CePaMoO6 [P-31c] by r2SCAN+U => electrons per atom (filled shells, Ce 5d) 1.3, band centre from the valence band top (filled shells, Ce 5d) -4.09 eV, electrons per atom (filled shells, Ce 4f) 0.9, band centre from the valence band top (filled shells, Ce 4f) -2.07 eV, electrons per atom (filled shells, Pa 6d) 1.6, band centre from the valence band top (filled shells, Pa 6d) -4.41 eV
La2Ni2Ge [Immm] by r2SCAN => electrons per atom (filled shells, La 5d) 2.3, band centre from the Fermi level (filled shells, La 5d) -2.35 eV, electrons per atom (filled shells, La 4f) 0.2, band centre from the Fermi level (filled shells, La 4f) -1.60 eV, electrons per atom (filled shells, Ni 3d) 8.9, band centre from the Fermi level (filled shells, Ni 3d) -1.87 eV
LiTl3Pa2Se6 [C2/m] by r2SCAN+rVV10 => electrons per atom (filled shells, Se 4p) 4.5, band centre from the valence band top (filled shells, Se 4p) -2.99 eV
Cu₂CaF₉ [P321, no. 150] by r2SCAN => electrons per atom (filled shells, Cu 3d) 8.6, band centre from the valence band top (filled shells, Cu 3d) -3.58 eV, electrons per atom (filled shells, F 2p) 5.6, band centre from the valence band top (filled shells, F 2p) -1.90 eV
MgGaVO4 [P4122] by r2SCAN+U => electrons per atom (filled shells, Ga 4s) 0.5, band centre from the valence band top (filled shells, Ga 4s) -7.37 eV, electrons per atom (filled shells, Ga 4p) 0.8, band centre from the valence band top (filled shells, Ga 4p) -5.39 eV, electrons per atom (filled shells, V 3d) 3.1, band centre from the valence band top (filled shells, V 3d) -2.27 eV
Sc6P2Te3Se [C2/m] by r2SCAN => electrons per atom (filled shells, Te 5p) 4.7, band centre from the Fermi level (filled shells, Te 5p) -3.97 eV, electrons per atom (filled shells, Se 4p) 4.8, band centre from the Fermi level (filled shells, Se 4p) -5.12 eV
FeSrSbO₅ [C2/c, no. 15] by r2SCAN+U => electrons per atom (filled shells, Fe 3d) 5.7, band centre from the valence band top (filled shells, Fe 3d) -4.99 eV, electrons per atom (filled shells, Sb 5s) 0.7, band centre from the valence band top (filled shells, Sb 5s) -8.12 eV, electrons per atom (filled shells, Sb 5p) 1.0, band centre from the valence band top (filled shells, Sb 5p) -4.71 eV
LaAg₂CsBr₆ [C2/m, no. 12] by r2SCAN+rVV10 => electrons per atom (filled shells, Cs 5p) 6.0, band centre from the valence band top (filled shells, Cs 5p) -7.62 eV, electrons per atom (filled shells, Ag 4d) 9.9, band centre from the valence band top (filled shells, Ag 4d) -2.46 eV, electrons per atom (filled shells, La 5d) 1.6, electrons per atom (filled shells, La 4f) 0.2
BaAsF₇ [P1̄, no. 2] by r2SCAN => electrons per atom (filled shells, F 2p) 5.6, band centre from the valence band top (filled shells, F 2p) -3.06 eV
Gd₂H₄Se [R3̄m, no. 166] by r2SCAN => electrons per atom (filled shells, Gd 5d) 1.9, band centre from the valence band top (filled shells, Gd 5d) -3.33 eV, electrons per atom (filled shells, Gd 4f) 7.1, band centre from the valence band top (filled shells, Gd 4f) -4.81 eV, electrons per atom (filled shells, H 1s) 1.2, band centre from the valence band top (filled shells, H 1s) -3.57 eV
α-manganese(II) molybdate by r2SCAN+U => electrons per atom (filled shells, Mn 3d) 5.1, band centre from the valence band top (filled shells, Mn 3d) -2.27 eV, electrons per atom (filled shells, Mo 4d) 3.4, band centre from the valence band top (filled shells, Mo 4d) -5.15 eV, electrons per atom (filled shells, O 2p) 4.9, band centre from the valence band top (filled shells, O 2p) -3.66 eV
Cu₃TeS₂ [C2/m, no. 12] by r2SCAN => electrons per atom (filled shells, Cu 3d) 9.7, band centre from the Fermi level (filled shells, Cu 3d) -2.63 eV, electrons per atom (filled shells, Te 5s) 1.8, band centre from the Fermi level (filled shells, Te 5s) -11.72 eV, electrons per atom (filled shells, Te 5p) 4.2, band centre from the Fermi level (filled shells, Te 5p) -3.58 eV
GaNiZr₄ [I422, no. 97] by r2SCAN => electrons per atom (filled shells, Zr 4d) 3.1, band centre from the Fermi level (filled shells, Zr 4d) -1.38 eV, electrons per atom (filled shells, Ni 3d) 8.8, band centre from the Fermi level (filled shells, Ni 3d) -2.18 eV, electrons per atom (filled shells, Ga 4s) 1.2, band centre from the Fermi level (filled shells, Ga 4s) -6.85 eV
VBaSi₂O₇ [Cmcm, no. 63] by r2SCAN+U => electrons per atom (filled shells, Ba 5p) 5.9, band centre from the valence band top (filled shells, Ba 5p) -11.61 eV, electrons per atom (filled shells, V 3d) 3.0, band centre from the valence band top (filled shells, V 3d) -3.23 eV, electrons per atom (filled shells, Si 3p) 0.9, band centre from the valence band top (filled shells, Si 3p) -6.25 eV
PuZn₃Cs₂F₁₂ [C2/m, no. 12] by r2SCAN+U => electrons per atom (filled shells, Pu 5f) 4.6, band centre from the valence band top (filled shells, Pu 5f) -2.32 eV, electrons per atom (filled shells, F 2p) 5.7, band centre from the valence band top (filled shells, F 2p) -3.68 eV
IrNiYGe₂ [P4/nmm, no. 129] by r2SCAN => electrons per atom (filled shells, Ge 4s) 1.4, band centre from the Fermi level (filled shells, Ge 4s) -9.52 eV, electrons per atom (filled shells, Ge 4p) 3.0, band centre from the Fermi level (filled shells, Ge 4p) -3.97 eV
Ac₂LiCsSe₄ [Cmcm, no. 63] by r2SCAN+rVV10 => electrons per atom (filled shells, Cs 5p) 6.0, band centre from the valence band top (filled shells, Cs 5p) -7.35 eV, electrons per atom (filled shells, Ac 6d) 1.8, electrons per atom (filled shells, Ac 5f) 0.5, band centre from the valence band top (filled shells, Ac 5f) -1.86 eV, electrons per atom (filled shells, Se 4p) 4.8
PaTlCsCl₆ [P3̄1c, no. 163] by r2SCAN+rVV10 => electrons per atom (filled shells, Pa 5f) 1.8, band centre from the valence band top (filled shells, Pa 5f) -1.60 eV, electrons per atom (filled shells, Cl 3p) 5.4, band centre from the valence band top (filled shells, Cl 3p) -4.06 eV
Sn₄Mn₆ScGe₂ [Amm2, no. 38] by r2SCAN => electrons per atom (filled shells, Sc 3d) 2.0, band centre from the Fermi level (filled shells, Sc 3d) -1.88 eV, electrons per atom (filled shells, Mn 3d) 5.7, band centre from the Fermi level (filled shells, Mn 3d) -2.81 eV, electrons per atom (filled shells, Sn 5s) 1.5, band centre from the Fermi level (filled shells, Sn 5s) -7.94 eV
La3Pt8Cu [R3m] by r2SCAN => electrons per atom (filled shells, La 5d) 2.2, band centre from the Fermi level (filled shells, La 5d) -3.36 eV, electrons per atom (filled shells, La 4f) 0.2, band centre from the Fermi level (filled shells, La 4f) -2.55 eV, electrons per atom (filled shells, Pt 5d) 8.9, band centre from the Fermi level (filled shells, Pt 5d) -3.40 eV
AlPd₂Pr [Pnma, no. 62] by r2SCAN => electrons per atom (filled shells, Pr 5d) 2.1, band centre from the Fermi level (filled shells, Pr 5d) -2.49 eV, electrons per atom (filled shells, Pd 4d) 9.3, band centre from the Fermi level (filled shells, Pd 4d) -3.33 eV, electrons per atom (filled shells, Al 3p) 2.1, band centre from the Fermi level (filled shells, Al 3p) -2.70 eV
Co2AsTe [P-6m2] by r2SCAN => electrons per atom (filled shells, Te 5s) 1.8, band centre from the Fermi level (filled shells, Te 5s) -12.41 eV, electrons per atom (filled shells, Te 5p) 4.3, band centre from the Fermi level (filled shells, Te 5p) -4.37 eV
aluminium oxide [C2/m, no. 12] by r2SCAN => electrons per atom (filled shells, Al 3p) 0.7, band centre from the valence band top (filled shells, Al 3p) -3.57 eV, electrons per atom (filled shells, O 2p) 5.2, band centre from the valence band top (filled shells, O 2p) -2.52 eV
LaPtZn2Al [Imm2] by r2SCAN => electrons per atom (filled shells, Zn 3d) 9.9, band centre from the Fermi level (filled shells, Zn 3d) -7.40 eV, electrons per atom (filled shells, Al 3p) 2.6, band centre from the Fermi level (filled shells, Al 3p) -3.00 eV